Computed values

Calculations on La₃PtSb [No. 62] with r2SCAN+rVV10 yield a DOS at EF of 0.68 per eV per atom.
With r2SCAN+U, we obtain for Ba₂O₄U [No. 55] an average partial charge on barium by Bader partitioning of 1.52 e, an average partial charge on uranium by Bader partitioning of 2.49 e and an average partial charge on oxygen by Bader partitioning of -1.39 e.